Calculated properties

Calculations on an isolated Ru adatom on 2 ML of pseudomorphic Ni on Cu(111) with r2SCAN+rVV10 (remark: this method missed its lab check on metal adatoms; the added element's arrangement is assumed) yield an adsorption energy referenced to the isolated gas-phase atom (negative if bound) of -4.591 eV.